We ran hybrid DFT (HSE06) on the (11-20) Y2C surface (#164) (5.3 Å thin film) and found that its mean density of states in a window of roughly ±0.2 eV centred on EF is 0.542 states/eV per atom.
When SrIrCoO6 (#149) is calculated with DFT-PBEsol (remark: without LO-TO splitting), the ω_max(Γ) is 712 cm^-1.